{"compound": "Zr2TiPd5", "space_group": "I4/mmm", "method": "HSE06 hybrid DFT", "remark": "doubtful: it includes the strain energy of another functional's geometry", "mixing enthalpy with respect to P4/mmm Ti3Pd5 and P4/mmm Zr3Pd5 [meV per atom]": 5.649}